An In atom (bonded to 6 O; 3.39 Å from the defect) at interstitial H (charge -1; as H on metal; nearest metals Ga at 1.7 Å, Ga at 1.8 Å, Ga at 2.5 Å, In at 2.8 Å and Ga at 3.2 Å) in amorphous InGaZnO4 (cooled at 270 K/ps) was studied in r2SCAN (remark: such values missed their lab check, which had only other elements; a learned potential made the glass; usually not the lowest form at this charge; includes a lasting rearrangement of the glass), where its C_Q(¹¹⁵In) equals -197 MHz and its quadrupolar asymmetry equals 0.60.